Calculated properties

Crystal, Symmetry, System, Functional, Remark, Result
alpha-gallium nitride, -, "Ca_Ga–Fe_Ga center, charge +1, spin 5/2, about Cs symmetry, nucleus: Ga with 4 N at 1.92 to 1.97 Å, 5.29 Å from the atom with the most spin", DD-PBE0 on HSE06 geometries, the ground state is unsure; the isotropic part lacks core polarization, isotropic hyperfine parameter a(⁶⁹Ga) -18.1 MHz; Ga-69 dipolar hyperfine constant A_dip (A∥ = A_iso + 2A_dip) 0.46 MHz
ordered GeSe0.25S0.75, "P-1, #2", "Au_Ge defect, at the 2i position of the ordered alloy, a site surrounded by 2 S and 1 Se atoms at 2.48 Å on average", r2SCAN+rVV10 with HSE06 band edges, a further charge may be stable; this method missed its lab check, highest stable charge state 1 e; lowest value of q among the stable charge states -3 e
monoclinic zirconia, -, "Nb_Zr–V_Zr center, ground-state structure at each charge state q", DFT-r2SCAN, not checked against measurements, Ω_rel for q = -4 with E_F at the valence-band maximum 9.3 Å3; Ω_rel for q = -4 with E_F at the conduction-band minimum 8.9 Å3
ordered Hf0.5Zr0.5O2, "Pc, #7", "Si_Hf–Sr_Hf center, ordered alloy, lowest-energy configuration for each charge state", DD-r2SCAN, not checked against measurements, "lowest eigenvalue of the elastic dipole tensor in charge state -2, with the Fermi level at the VBM (positive for lattice expansion) -0.5 eV; P_2 (principal elastic dipole components ordered P_1 ≤ P_2 ≤ P_3, positive = expansive), q = -2, E_F = E_VBM 19.5 eV; largest elastic dipole eigenvalue at charge -2, Fermi energy at the valence-band maximum (positive if the lattice expands) 27.1 eV"
zinc-blende indium phosphide, -, "P_In–Si_In center, charge state +1", DFT-r2SCAN, "such values missed their lab check, which had only other elements; one k-point can split like atoms by about 0.3 eV", "P 2p initial-state CLS (binding-energy scale, perfect-crystal reference) of one atom at a distance of 4.3 Å from the defect centre 0.72 eV; P 2p initial-state CLS (binding-energy scale, perfect-crystal reference) of one atom at a distance of 4.4 Å from the defect centre 0.46 eV; In 3d initial-state CLS (binding-energy scale, perfect-crystal reference) of one atom at a distance of 4.6 Å from the defect centre 0.38 eV; initial-state In 3d core-level binding-energy shift relative to the perfect crystal, averaged over 2 atoms 5.4 Å from the defect center 0.35 eV; initial-state In 3d core-level binding-energy shift relative to the perfect crystal, averaged over 2 atoms 5.5 Å from the defect center 0.26 eV"
the gas-phase ligand exchange PtH2(CH3)Cp + BH3 → PtH3Cp + BH2CH3, -, -, ωB97X-D3(BJ), -, ΔS of reaction at 1 bar and 298 K 37.6 J/(mol K); zero-point energy difference (products minus reactants) 0.5 kJ mol⁻¹
interstitial B near the interface of SiO2 on Si(001) (model 2), -, "0.6 Å into the Si from interface 1, bonded to 2 O + 1 Si at charge +1, bonded to 2 O + 1 Si at charge -1", DFT-r2SCAN, one site in one model; includes a wider rearrangement of the stack; not converged with the cell's size; the same calculation in HSE06 missed its lab check, defect effective U parameter centered on charge state 0 0.80 eV
"amorphous multicomponent oxide with In, Ga and Zn cations in a mole ratio of 3:2:1", -, "Zn atom (bonded to 4 O; 3.75 Å from the defect) at an O vacancy (charge +2; the missing O was bonded to 1 In, 1 Ga and 1 Zn; nearest metals Ga at 2.1 Å, Zn at 2.1 Å, In at 2.2 Å, Ga at 3.1 Å and Ga at 3.3 Å)", LAK on r2SCAN geometries, such values missed their lab check; a learned potential made the glass, QCC C_Q for Zn-67 -17.0 MHz
one Br atom on free-standing graphene with a divacancy whose 4 rim atoms each carry one H, -, at the landing position, r2SCAN+rVV10, -, distance from the midplane of the sheet 2.59 angstrom; atoms-in-molecules (Bader) charge of the bromine atom -0.29 e; site-projected magnetic moment of Br inside its PAW sphere 0.12 μ_B; shortest guest–sheet Br–C distance 2.19 angstrom; largest shift in position of a sheet atom 0.28 angstrom; total magnetization 1 μ_B
N2H4* → NH2NH* + H* on Ir(111) with 2.5 Me-amd per nm², -, "1.61 nm² cell, Me-amd: N,N'-dimethylacetamidinate", harmonic transition-state theory on r2SCAN+rVV10//rev-vdW-DF2, the same calculation in rev-vdW-DF2 missed its lab check on clean surfaces' barriers; any barrier to entering the layer is left out, "log10 of the reactive sticking probability at 300 °C, assuming no blocking by the layer 0.0"
bare β-Si3N4(10-10), -, "surface Si atom (bonded to 3 N; 0.1 Å below the adsorbate-free surface's top heavy atom) beside intact adsorbed O3, coverage 0.76 per nm²", HSE06 ΔSCF on r2SCAN+rVV10 geometries, "its lab check passed, but had no case like this; a bond of the surface opens", "Si 2p3/2 core-level binding energy (CLBE, from the surface's pre-adsorption vacuum level, aligned to one measured peak) 108.73 eV; Si 2p3/2 binding energy shift relative to the substrate peak 1.29 eV"
the gas-phase abstraction NiCl2 + GeH3 → NiCl + GeH3Cl, -, -, ωB97M-V//ωB97X-D3(BJ), -, Eckart tunnelling factor κ at 100 °C for the highest TS 1; Eckart tunnelling factor κ at 200 °C for the highest TS 1; Eckart tunnelling factor κ at 300 °C for the highest TS 1; Eckart tunnelling factor κ at 400 °C for the highest TS 1